DFT results

NiSi(010) surface (#63) by learned potential, on a structure that it relaxed and DFT didn't => adsorption energy of H by a learned potential, on a structure that it relaxed and DFT didn't -0.22 eV, adsorption energy of S by a learned potential, on a structure that it relaxed and DFT didn't -0.63 eV, adsorption energy of H less that of S by a learned potential, on a structure that it relaxed and DFT didn't 0.41 eV
GaV2O4 (I41/amd), (001) surface, slab: large by learned potential, on a structure that it relaxed and DFT didn't => adsorption energy of H by a learned potential, on a structure that it relaxed and DFT didn't 0.35 eV
NiIn3(101) surface (#136) by learned potential, on a structure that it relaxed and DFT didn't => adsorption energy of H by a learned potential, on a structure that it relaxed and DFT didn't -0.03 eV, adsorption energy of CO by a learned potential, on a structure that it relaxed and DFT didn't -0.95 eV, adsorption energy of H less that of CO by a learned potential, on a structure that it relaxed and DFT didn't 0.92 eV
Ta3Sn2C2(0001) surface (#166), slab: large by learned potential, on a structure that it relaxed and DFT didn't => adsorption energy of H by a learned potential, on a structure that it relaxed and DFT didn't 0.33 eV
Mn3TiN4(100) surface (#221), slab: large by learned potential, on a structure that it relaxed and DFT didn't => adsorption energy of H by a learned potential, on a structure that it relaxed and DFT didn't -0.45 eV, adsorption energy of N by a learned potential, on a structure that it relaxed and DFT didn't 1.50 eV, adsorption energy of H less that of N by a learned potential, on a structure that it relaxed and DFT didn't -1.95 eV
Nb2VS4(010) surface (#58) by learned potential, on a structure that it relaxed and DFT didn't => adsorption energy of H by a learned potential, on a structure that it relaxed and DFT didn't -0.26 eV, adsorption energy of N by a learned potential, on a structure that it relaxed and DFT didn't -0.33 eV, adsorption energy of H less that of N by a learned potential, on a structure that it relaxed and DFT didn't 0.07 eV
Ir3Pd13Sb16 (P-3m1), (20-21) surface by learned potential, on a structure that it relaxed and DFT didn't => adsorption energy of H by a learned potential, on a structure that it relaxed and DFT didn't -0.28 eV
RuPt(0001) surface (#166) by learned potential, on a structure that it relaxed and DFT didn't => adsorption energy of H by a learned potential, on a structure that it relaxed and DFT didn't -0.19 eV, adsorption energy of CO by a learned potential, on a structure that it relaxed and DFT didn't -1.03 eV, adsorption energy of H less that of CO by a learned potential, on a structure that it relaxed and DFT didn't 0.84 eV
HgPt4Te3(001) surface (#6) by learned potential, on a structure that it relaxed and DFT didn't => adsorption energy of H by a learned potential, on a structure that it relaxed and DFT didn't -0.04 eV
Ni4Zn3Te(001) surface (#129), slab: large by learned potential, on a structure that it relaxed and DFT didn't => adsorption energy of H by a learned potential, on a structure that it relaxed and DFT didn't 0.08 eV, adsorption energy of OOH by a learned potential, on a structure that it relaxed and DFT didn't 5.01 eV, adsorption energy of H less that of OOH by a learned potential, on a structure that it relaxed and DFT didn't -4.93 eV
Hf3AgTe(010) surface (#63), slab: large by learned potential, on a structure that it relaxed and DFT didn't => adsorption energy of H by a learned potential, on a structure that it relaxed and DFT didn't -0.01 eV, adsorption energy of Cl by a learned potential, on a structure that it relaxed and DFT didn't -1.43 eV, adsorption energy of H less that of Cl by a learned potential, on a structure that it relaxed and DFT didn't 1.43 eV
NiSi2 (Fm-3m), (111) surface, slab: large by learned potential, on a structure that it relaxed and DFT didn't => adsorption energy of H by a learned potential, on a structure that it relaxed and DFT didn't -0.29 eV, adsorption energy of CO by a learned potential, on a structure that it relaxed and DFT didn't -0.10 eV, adsorption energy of H less that of CO by a learned potential, on a structure that it relaxed and DFT didn't -0.19 eV
IrNbMoO6(110) surface (#102), slab: large by learned potential, on a structure that it relaxed and DFT didn't => adsorption energy of H by a learned potential, on a structure that it relaxed and DFT didn't -1.24 eV, adsorption energy of S by a learned potential, on a structure that it relaxed and DFT didn't -0.87 eV, adsorption energy of H less that of S by a learned potential, on a structure that it relaxed and DFT didn't -0.37 eV
LuZrN2(001) surface (#51), slab: large by learned potential, on a structure that it relaxed and DFT didn't => adsorption energy of H by a learned potential, on a structure that it relaxed and DFT didn't 0.22 eV
Ti3TaN4(01-18) surface (#166), slab: large by learned potential, on a structure that it relaxed and DFT didn't => adsorption energy of H by a learned potential, on a structure that it relaxed and DFT didn't -0.35 eV, adsorption energy of H less that of N by a learned potential, on a structure that it relaxed and DFT didn't -0.92 eV
TiNi4Ga3 (R-3m), (0001) surface, slab: large by learned potential, on a structure that it relaxed and DFT didn't => adsorption energy of H by a learned potential, on a structure that it relaxed and DFT didn't -0.16 eV, adsorption energy of N by a learned potential, on a structure that it relaxed and DFT didn't 0.67 eV, adsorption energy of H less that of N by a learned potential, on a structure that it relaxed and DFT didn't -0.83 eV
TiFeNi4Al2 (P4/mmm), (100) surface by learned potential, on a structure that it relaxed and DFT didn't => adsorption energy of H by a learned potential, on a structure that it relaxed and DFT didn't -0.78 eV, adsorption energy of N by a learned potential, on a structure that it relaxed and DFT didn't -1.70 eV, adsorption energy of NH2 by a learned potential, on a structure that it relaxed and DFT didn't -0.95 eV
Sc2Hf2C3N(01-18) surface (#166) by learned potential, on a structure that it relaxed and DFT didn't => adsorption energy of H by a learned potential, on a structure that it relaxed and DFT didn't -1.35 eV
Co2TiSi (Fm-3m), (110) surface, slab: large by learned potential, on a structure that it relaxed and DFT didn't => adsorption energy of H by a learned potential, on a structure that it relaxed and DFT didn't -0.89 eV, adsorption energy of N by a learned potential, on a structure that it relaxed and DFT didn't -1.63 eV, adsorption energy of H less that of N by a learned potential, on a structure that it relaxed and DFT didn't 0.75 eV
Fe15Co12Cu2Ga3(001) surface (#115), slab: large by learned potential, on a structure that it relaxed and DFT didn't => adsorption energy of H by a learned potential, on a structure that it relaxed and DFT didn't -0.38 eV, adsorption energy of N by a learned potential, on a structure that it relaxed and DFT didn't -0.03 eV, adsorption energy of H less that of N by a learned potential, on a structure that it relaxed and DFT didn't -0.35 eV
PdAs2(101) surface (#58) by learned potential, on a structure that it relaxed and DFT didn't => adsorption energy of H by a learned potential, on a structure that it relaxed and DFT didn't -0.12 eV, adsorption energy of O by a learned potential, on a structure that it relaxed and DFT didn't 1.70 eV, adsorption energy of OH by a learned potential, on a structure that it relaxed and DFT didn't 0.19 eV
ZrTaC2(10-14) surface (#166), slab: large by learned potential, on a structure that it relaxed and DFT didn't => adsorption energy of H by a learned potential, on a structure that it relaxed and DFT didn't -0.03 eV, adsorption energy of S by a learned potential, on a structure that it relaxed and DFT didn't -1.08 eV, adsorption energy of H less that of S by a learned potential, on a structure that it relaxed and DFT didn't 1.06 eV
C49 TiSi2(010) surface, slab: large by learned potential, on a structure that it relaxed and DFT didn't => adsorption energy of H by a learned potential, on a structure that it relaxed and DFT didn't -0.02 eV, adsorption energy of N by a learned potential, on a structure that it relaxed and DFT didn't -1.07 eV, adsorption energy of H less that of N by a learned potential, on a structure that it relaxed and DFT didn't 1.06 eV
NiP(001) surface (#61), slab: large by learned potential, on a structure that it relaxed and DFT didn't => adsorption energy of H by a learned potential, on a structure that it relaxed and DFT didn't -0.24 eV, adsorption energy of S by a learned potential, on a structure that it relaxed and DFT didn't -0.20 eV, adsorption energy of H less that of S by a learned potential, on a structure that it relaxed and DFT didn't -0.04 eV